First-principles data

Q: What does harmonic transition-state theory on r2SCAN+rVV10//rev-vdW-DF2 give for the reaction RuO(cymene)* → RuO* + cymene* on Ru(10-15) (cymene: p-cymene) (remark: the same calculation in rev-vdW-DF2 missed its lab check on barriers; a bond is so stretched that an adsorbate may be little more than its pieces; the path may not begin at the reactant's pose)?
A: The log10 of the rate constant of the forward reaction in s⁻¹ at 200 °C is 10.3, the log10 of the rate constant of the forward reaction in s⁻¹ at 300 °C is 10.8 and the log10 of the rate constant of the forward reaction in s⁻¹ at 400 °C is 11.2.

Q: What does PBE0-D3(BJ)//ωB97X-D3(BJ) give for dissociative ionization of gas-phase MoFCl4 by electron impact to give MoCl4⁺ + F + 2e⁻ (remark: not checked against measurements)?
A: The thermodynamic threshold energy at 0 K is 12.03 eV.

Task: estimate the LAK on r2SCAN geometries result for an O vacancy (charge +1; the missing O was bonded to 2 In and 2 Ga; nearest metals In at 2.1 Å, Ga at 2.3 Å, In at 2.3 Å, Ga at 2.4 Å and In at 3.0 Å) in amorphous In-Ga-Zn oxide (In:Ga:Zn = 3:2:1) (remark: not checked against measurements; a learned potential made the glass; it may ionize in a larger cell; this form is never the stable one in HSE06).
Answer: second-moment width √M2 of the full In, Ga and H ESR hyperfine envelope 380.2 mT, second-moment width √M2 of the full In, Ga and H ESR hyperfine envelope omitting the nucleus with the largest share of M2 43.5 mT and normalized participation ratio of the spin density (~170-atom cell) 0.062

Task: estimate the PBEsol result for the band of the Ge-H stretch of GeH bonded to Ge and two Si (one mode per cell) at the reacting site after the step Si2H6(g) → Si2H5* + H* (at two bonded surface atoms (bare Ge and bare Ge)) on H-terminated Si(110) (apart from the reaction site) (lateral cell size 1.3 nm²) (remark: not checked against measurements; the product may have lower forms; rough, from few k-points).
Answer: per-cell infrared absorption intensity summed over x and y in the surface plane 120 km/mol

Task: estimate the HSE06 result for N_Se in GeAsSe (space group Pnna).
Answer: minimum N–Ge interatomic distance in charge state +1 1.91 angstrom, magnitude of the N displacement from its lattice site for defect charge +1 1.37 angstrom, minimum N–Ge interatomic distance in charge state 0 1.84 angstrom, magnitude of the N displacement from its lattice site for defect charge 0 0.68 angstrom, minimum N–Ge interatomic distance in charge state -1 1.80 angstrom and magnitude of the N displacement from its lattice site for defect charge -1 0.50 angstrom

Task: estimate the PW6B95-D3(BJ)//ωB97X-D3(BJ) result for the prereaction complex for the ligand exchange RhCl3(g) + Al(C2H5)3(g) → Rh(C2H5)Cl2(g) + Al(C2H5)2Cl(g) (multiplicity = 1) (remark: not checked against measurements; a ground state's spin is unsure).
Answer: enthalpy minus the summed enthalpies of the isolated reactants, all at 298 K -131.6 kJ mol⁻¹

Q: What does r2SCAN+rVV10 give for the reaction Ga(CH3)3(g) + H* → Ga(CH3)2* + CH4(g) (exchange with a surface group; the molecule's C atom bonds to the surface group's H atom, and the rest of the molecule stays on the surface) at a surface N atom on GaN(000-1) with adsorbed H (H adatoms at 0.75 per surface atom, 1.05 nm² cell) (remark: not checked against measurements)?
A: The E_ads of the unreacted molecule (negative = bound) is -1.78 eV, the energy of the separated products relative to the separated reactants is -1.01 eV, the ΔE_rxn from the separated reactants to the adsorbed products, prior to desorption is -1.18 eV and the energy needed to release the adsorbed product into the gas phase is 0.17 eV.

Q: What does harmonic transition-state theory on rev-vdW-DF2 give for the reaction Mo((CH3)3CN)2(N(CH3)2)2* → Mo((CH3)3CN)2(CH3NCH2)(N(CH3)2)* + H* on Mo(110) precovered with 2.3 (CH3)3CN per nm² (simulation cell of 1.75 nm² in the surface plane) (remark: this method missed its lab check on clean surfaces' barriers; may be too fast, as any rise to the separated fragments isn't counted)?
A: The log10 of the rate constant of the forward reaction in s⁻¹ at 200 °C is 9.2, the log10 of the rate constant of the forward reaction in s⁻¹ at 300 °C is 9.8, the log10 of the rate constant of the forward reaction in s⁻¹ at 400 °C is 10.2 and the log₁₀ of the reaction probability per gas-surface collision at 300 °C, without blocking by the layer is -0.5.

Q: What does r2SCAN give for a Ga atom (neighbours O at 1.86, 1.87, 1.88, 1.94 and 2.35 Å; nearest metal Ga at 3.10 Å; 2.8 Å from the defect) at interstitial H (charge 0; as H on metal; nearest metals Ga at 2.0 Å, Ga at 2.7 Å, Ga at 2.8 Å, Ga at 3.0 Å and Ga at 3.1 Å) in amorphous In-Ga-O with In:Ga = 1:2 (remark: a learned potential made the glass; this method's Ga and In couplings were 30 to 70% too small in two measured radicals; the isotropic part lacks core polarization; this form is never the stable one in HSE06)?
A: The isotropic component of the ⁶⁹Ga hyperfine coupling tensor is -18.3 MHz, the principal ⁶⁹Ga hyperfine coupling constant of smallest magnitude is -17.1 MHz, the ⁶⁹Ga hyperfine tensor eigenvalue of second-largest magnitude is -18.9 MHz and the ⁶⁹Ga hyperfine principal value (largest in magnitude) is -18.9 MHz.

Q: What does PBE0-D3(BJ) give for gaseous Co(acac)3 (acac: acetylacetonate)?
A: The electric dipole moment is 0.02 D, the HOMO level is -6.29 eV, the theoretical ΔE_HOMO-LUMO is 5.30 eV, the zero-point energy is 899.6 kJ mol⁻¹ and the Sm° (T = 298 K) is 677 J/(mol K).

Q: What does scalar-relativistic r2SCAN give for a two-atom system of uncharged Sc and Xe in free space (lowest state found, E(AB) − E(A) − E(B)) (remark: not checked against measurements)?
A: The E_int at R = 1.2 Å is 90.56 eV, the E_int at R = 1.3 Å is 64.27 eV, the E_int at R = 1.4 Å is 45.91 eV, the E_int at R = 1.5 Å is 32.81 eV, the E_int at R = 1.6 Å is 23.35 eV and the E_int at R = 1.8 Å is 11.89 eV.

Q: What does r2SCAN+rVV10 give for Zn/Nb co-doped rocksalt GaN with 4.17% Zn and 2.08% Nb on the cation sites (σ = 0, single SQS configuration, Ga45Zn2NbN48)?
A: The mean Bader charge on Ga atoms is 1.76 e, the mean Bader charge on Nb atoms is 2.52 e, the mean Bader charge on Zn atoms is 1.22 e and the mean Bader charge on N atoms is -1.75 e.

Q: What does r2SCAN give for B interstitial migration in hafnium zirconate (space group Pc) (an ordered alloy, path: the lowest for long-range travel along one line, charge +3) (remark: not checked against measurements)?
A: The migration energy ΔEm is 0.81 eV.

Q: What does transition-state theory on HSE06-D3(BJ)//r2SCAN+rVV10 give for the reaction Ru(EtCp)* + H2 → RuH* + EtCpH on methylated amorphous SiO2 (a model of SiOCH), with 2.8 Si-CH3 and 1.4 OH per nm², carrying the product of O-H* + Ru(EtCp)(dmpd) → O-Ru(EtCp)* + Hdmpd (1.45 nm² periodic slab, gas held at 10 Pa) (remark: not checked against measurements; a structure isn't fully relaxed; from a constrained structure, not a true saddle; one patch of a glass that a learned potential made; the precursor's own reaction is doubtful; the slab may have a lower form; with estimated vibrations)?
A: The log10(r_net / s⁻¹) per site at 150 °C, competing reactions neglected is -36.6, the log10(r_net / s⁻¹) per site at 250 °C, competing reactions neglected is -28.1, the log10(r_net / s⁻¹) per site at 350 °C, competing reactions neglected is -22.4 and the log10(r_net / s⁻¹) per site at 450 °C, competing reactions neglected is -18.3.

Q: What does PBEsol + transition-state theory with r2SCAN vibrations give for complex of one Sc atom on an Si site and one Si vacancy in scandium monosilicide (space group Cmcm) (remark: the same calculation in r2SCAN missed its lab check on diffusion in compounds)?
A: The log10(D_defect,b / cm² s⁻¹) at 300 °C is -32.0.

Task: estimate the rev-vdW-DF2 result for splitting of chemisorbed Hf(NH2) into a hafnium adatom and adsorbed NH2 on HfN(100) with a mixed hafnium/nitrogen termination (remark: the program warned about an electronic state).
Answer: transition-state Hf–N bond length for the bond being broken 3.10 angstrom, abs(ν_imag) at the TS, rigid slab 194 cm⁻¹, net QTAIM charge on the adsorbate in the transition state -0.34 e and ΔE_ZPE‡ for the forward reaction -0.01 eV